{"formula": "vacuum-separated HfO2 (112) slab containing 8 cation planes and constructed from the tetragonal structure (space group P42/nmc)", "case": "indexed on a 3.6 × 3.6 × 5.2 Å cell, with 1 HF taken up on each face per 36 Å² cell", "xc": "r²SCAN on r²SCAN+rVV10 geometries", "remark": "not checked against measurements; the bare film is only metastable; it may have no barrier to the lower form; only metastable", "energy of adsorption on the initially bare film, per HF (negative when energetically favoured) [eV]": -3.183}
{"formula": "vacuum-separated Hf0.5Zr0.5O2 (112) slab containing 8 cation planes and constructed from the tetragonal structure (space group P42/nmc)", "case": "indexed on a 3.6 × 3.6 × 5.2 Å cell, Hf and Zr in alternate planes, with 1 HCl taken up on each face per 37 Å² cell", "xc": "one-shot HSE06 on r²SCAN+rVV10 orbitals and geometries", "remark": "not checked against measurements; it may have no barrier to the lower form; rough, as the bare film leaves this phase; only metastable", "energy of adsorption on the initially bare film, per HCl (negative when energetically favoured) [eV]": -2.092}
{"formula": "isolated slab with 8 metal-atom layers built from bulk ferroelectric Pca21 ZrO2 in the (001) orientation", "case": "polar axis c, with 1 × (OH⁻ added on the positive face and H⁺ added on the negative face) per 27 Å² cell", "xc": "LDA on r²SCAN+rVV10 geometries", "remark": "not checked against measurements; rough, as the bare film leaves this phase", "reaction energy relative to the bare film per pair of charges added to the surfaces, with uptake of H2O (negative if favorable) [eV]": -1.280}